Simulation summary

Crystal	Space group	System	Method	Remark	Result
InCuGa₂O₄	C2/m, no. 12	neutral missing indium atom (v_In), relative to the pure elements, supercell of 32 atoms	r2SCAN+SOC	doubtful: it includes the strain energy of another functional's geometry	defect formation enthalpy ΔH_f 0.4 eV
KSmF₄	Pnma, no. 62	-	HSE06 hybrid DFT	-	theoretical band gap 5.5 eV
ordered InAs₀.₂Sb₀.₈	Imm2, no. 44	-	r2SCAN meta-GGA	-	formation energy per atom -0.3 eV atom⁻¹
ordered CoAs₀.₂₅Sb₀.₇₅	Pmm2, no. 25	neutral cobalt-on-antimony antisite (Co_Sb) (site 2 of 3), 32-atom supercell	MS1	-	electronic density of states near the Fermi level (within about 0.4 eV) 0.480 states/eV per atom; spin polarization near the Fermi level 10.99 %; total spin magnetic moment of the cell 10.76 μB; maximum spin magnetic moment on a single atom 2.007 μB